Calculated properties

Calculations on a defect pair of a substitutional Ga impurity at the Hf site and a H interstitial defect in HfZrO₄ (hafnium zirconate) in #7 (polar orthorhombic phase, Hf and Zr in alternate (001) planes, charge -1, spin 1/2, about C1 symmetry, nucleus: H with 1 O at 1.02 Å, 1 Ga at 1.90 Å and 1 Hf at 2.56 Å, part of the defect, 1.9 Å from the atom with the most spin) with r²SCAN on HSE06 geometries (remark: this charge is never the stable one) yield a ¹H isotropic hyperfine coupling constant of 53.7 MHz, a T(¹H) (A∥ = A_iso + 2T) of 30.6 MHz and a local spin population from Voronoi analysis of 0.226 electrons.
With DD-PBE0 on HSE06 geometries, we obtain for a defect pair of a substitutional O impurity at the As site and a H interstitial defect in zinc-blende gallium(III) arsenide in #216 (charge +1, spin 1/2, about Cs symmetry, nucleus: H with 1 O at 0.99 Å, part of the defect, 2.26 Å from the atom with the most spin) (remark: this charge is never the stable one) a ¹H isotropic hyperfine coupling constant of -6.07 MHz, a T(¹H) (A∥ = A_iso + 2T) of 18.1 MHz and a local spin population from Voronoi analysis of 0.216 electrons.
Calculations on a defect pair of a B vacancy and a H interstitial defect in cubic boron nitride (charge -1, spin 1/2, about Cs symmetry, nucleus: H with 1 N at 1.04 Å, part of the defect, 2.09 Å from the atom with the most spin) with DD-PBE0 on HSE06 geometries yield a ¹H isotropic hyperfine coupling constant of 1.54 MHz, a T(¹H) (A∥ = A_iso + 2T) of 6.33 MHz and a local spin population from Voronoi analysis of 0.014 electrons.
With HSE, we obtain for a defect pair of a substitutional Si impurity at the Al site and a H interstitial defect in theta-aluminium oxide (charge +1, spin 1/2, on the Al site with 4 O at a mean 1.77 Å, about C1 symmetry, nucleus: H with 1 O at 1.41 Å, part of the defect and with the most spin) (remark: this charge is never the stable one) a ¹H isotropic hyperfine coupling constant of 731 MHz, a T(¹H) (A∥ = A_iso + 2T) of 14.7 MHz, a local spin population from Voronoi analysis of 0.470 electrons, a spin-up minus spin-down s occupation in the atom's PAW sphere of 0.189 electrons and a spin-up minus spin-down p occupation in the atom's PAW sphere of 0.011 electrons.
With DD-PBE0 on HSE06 geometries, we obtain for a defect pair of a substitutional Y impurity at the Ge site and a H interstitial defect in quartz-type germanium oxide (charge +1, spin 1/2, about C1 symmetry, nucleus: H with 1 O at 0.99 Å, part of the defect, 2.55 Å from the atom with the most spin) (remark: a lower, rearranged state exists) a ¹H isotropic hyperfine coupling constant of 0.08 MHz, a T(¹H) (A∥ = A_iso + 2T) of 4.21 MHz and a local spin population from Voronoi analysis of -0.001 electrons.
With r²SCAN on HSE06 geometries, we obtain for a defect pair of a substitutional Cd impurity at the Ga site and a H interstitial defect in zinc-blende gallium(III) phosphide in #216 (charge -1, spin 1/2, about C3v symmetry, nucleus: H with 1 P at 1.51 Å, part of the defect and with the most spin) (remark: this charge is never the stable one) a ¹H isotropic hyperfine coupling constant of 321 MHz, a T(¹H) (A∥ = A_iso + 2T) of 1.10 MHz and a local spin population from Voronoi analysis of 0.172 electrons.
With PBEsol on HSE06 geometries, we obtain for a defect pair of a substitutional Sc impurity at the Hf site and a H interstitial defect in monoclinic hafnium dioxide in #14 (charge +1, spin 1/2, about C1 symmetry, nucleus: H with 1 O at 0.98 Å and 1 Sc at 2.27 Å, part of the defect, 2.67 Å from the atom with the most spin) a ¹H isotropic hyperfine coupling constant of 0.20 MHz, a T(¹H) (A∥ = A_iso + 2T) of 1.74 MHz and a local spin population from Voronoi analysis of -0.001 electrons.